Simulation summary

We ran HSE06 on Br4CoCr3Te4 [P1] (remark: doubtful: it includes the strain energy of another functional's geometry) and found that its energy of mixing from CoTeBr and CrTeBr in the C2/m structure is 0.865 meV/atom.
We ran optB88-vdW on CrCo3Te4Br4 [P1] (remark: doubtful: it includes the strain energy of another functional's geometry) and found that its energy of mixing from CoTeBr and CrTeBr in the C2/m structure is 17.30 meV/atom.